Y4Pt3 (space group I-43d) / DFT (r2SCAN) / net magnetization: 0.00 μB per atom
lead niobium telluride (Pb15NbTe24) (space group #1) / r2SCAN+rVV10 / net magnetization: 0.00 μB per atom
ScPt2In2 (space group P-3m1) / r2SCAN+rVV10 / net magnetization: 0.00 μB per atom
K4Pt2C4H (space group #8) / r2SCAN+rVV10 (remark: the magnetic order is undecided) / net magnetization: 0.06 μB per atom